First-principles data

We ran HSE06 on p-type transport in HoAl<sub>3</sub>(BO<sub>3</sub>)<sub>4</sub> (R32, rhombohedral) (remark: The holes are so heavy that they may hop rather than move in bands, which the calculation assumes) and found that its S at carrier concentration 1e+18 cm⁻³ and T = 300 K is 830 uV/K, its S at carrier concentration 1e+19 cm⁻³ and T = 300 K is 632 uV/K, its S at carrier concentration 1e+20 cm⁻³ and T = 300 K is 434 uV/K and its S at carrier concentration 1e+21 cm⁻³ and T = 300 K is 235 uV/K.

We ran r2SCAN on TlSmW<sub>2</sub>O<sub>8</sub> (C2/c, monoclinic) and found that its specific isochoric heat capacity c<sub>v</sub> at T = 298 K is 0.268 kJ/(kg K).

When electrons as charge carriers in MgSc<sub>2</sub>O<sub>4</sub> (Fd-3m, cubic) is calculated with r2SCAN + spin-orbit coupling, the S at carrier concentration 1e+18 cm⁻³ and T = 300 K is -547 uV/K, the S at carrier concentration 1e+19 cm⁻³ and T = 300 K is -350 uV/K, the S at carrier concentration 1e+20 cm⁻³ and T = 300 K is -166 uV/K and the S at carrier concentration 1e+21 cm⁻³ and T = 300 K is -48 uV/K.

When AgInCr<sub>4</sub>Se<sub>8</sub> (F-43m, cubic) is calculated with HSE06, the high-frequency dielectric constant is 9.52, the refractive index (RI) is 3.09, the birefringence is 0.000, the reflectance in the transparent region below the gap is 0.261 and the electronic polarisability is 55.3 Å³ per formula unit.

When ErBiSe<sub>3</sub> (P2<sub>1</sub>/m, monoclinic) is calculated with r2SCAN (remark: 4f levels left out), the (∂E<sub>g</sub>/∂T)_V at 300 K is -0.31 meV/K, the band gap ZPR at fixed lattice parameters is -86 meV and the vibrational correction to the static bandgap at 300 K without lattice expansion is -152 meV.

We ran r2SCAN on ScIn<sub>2</sub>AlO<sub>6</sub> (R3, rhombohedral) (evaluated at temperature T = 600 K) and found that its 50% thermal conductivity accumulation frequency at 100 nm grain size is 84 cm-1 and its 90% thermal conductivity accumulation frequency at 100 nm grain size is 244 cm-1.

When HfP<sub>2</sub>Se<sub>6</sub> (R3, rhombohedral) (evaluated at temperature T = 600 K) is calculated with r2SCAN+rVV10, the median heat-carrier speed in the least thermally conductive direction is 1.2 km/s and the median lifetime of heat-carrying phonons along the direction of lowest thermal conductivity is 23 ps.

We ran r2SCAN on Tm<sub>2</sub>Cu(SO<sub>4</sub>)<sub>2</sub>(TeO<sub>3</sub>)<sub>2</sub> (P-1, triclinic) and found that its mean force-constant self-term for Tm is 208 N/m, its mean force-constant self-term for Cu is 207 N/m, its mean force-constant self-term for Te is 465 N/m, its mean force-constant self-term for S is 1235 N/m and its mean force-constant self-term for O is 305 N/m.